First-principles data

Crystal & Space group & Case & Theory & Remark & Result \\
\hline
tetragonal Cs$_2$F$_5$NbORb & I4mm & biaxially strained by +2% in the (100) plane & r²SCAN & - & density of states within about 0.2 eV of the Fermi level 0.554 states/eV per atom; energy relative to the unstrained cell 2.088 meV/atom; mean in-plane stress, positive in tension 0.956 GPa \\
rhombohedral Cl$_3$Mn & R$\bar{3}$ & - & rev-vdW-DF2 & - & largest spin moment on one atom 3.673 μB \\
monoclinic Au$_6$SnSr$_2$ & C2/m & - & GGA-PBEsol & without LO-TO splitting & highest zone-center phonon 176 cm-1 \\
hexagonal Ni$_7$Pd & P$\bar{6}$m2 & - & PBEsol+DMFT & - & largest lasting moment of a d shell in the paramagnet 0.386 μB; largest instantaneous moment of a d shell 1.048 μB; mass enhancement of the quasiparticles 2.452 \\
rhombohedral Co$_2$FeNi$_2$ & R3m & biaxially strained by +0.75% in the (0001) plane & MACE-MPA-0 (machine-learned potential) & - & volume 11 Å³/atom \\
tetragonal F$_5$Na & I4$_1$/amd & - & GGA-PBEsol & - & formation energy -0.8 eV/atom \\
MgCd4S3Se2 & C2/m & - & PET-OMat-S (machine-learned potential) & - & volume 21 Å³/atom \\
trigonal Al$_6$As$_2$N$_3$P & P3m1 & - & LDA & doubtful: it includes the strain energy of another functional's geometry & formation energy -0.8 eV/atom \\